Computed values

Formula; Space group; Functional; Atomic volume [Å3/atom]
CuGeSb; P2₁3, No. 198; HSE06; 19.6